Simulation summary

| Formula | Symmetry | Case | Method | Remark | Result |
|---|---|---|---|---|---|
| LaScAl₂O₆ | P4/mmm, tetragonal | lattice fixed to that of LaYAl₂O₆ | DFT-PBE | - | ⟨dNN⟩ 2.018 Å; average Sc-site bond length (12 nearest neighbors) 2.621 Å |
| AgLiSe | P4/mmm | on the lattice of InLiSe | DFT-PBEsol | - | ⟨dNN⟩ 2.638 Å; average Ag-site bond length (2 nearest neighbors) 2.710 Å |
| CdHgSSe | R3m | -4.5% biaxial strain in the (0001) plane, other dimensions held | DFT-PBEsol | - | ⟨dNN⟩ 2.485 Å; minimum first-shell coordination distance d_min of Hg 2.492 Å; maximum distance from Hg to its first-shell neighbors 2.573 Å |
| beta-quartz germania | - | - | DFT-PBE | doubtful | ⟨dNN⟩ 1.766 Å; average Ge-site bond length (4 nearest neighbors) 1.766 Å |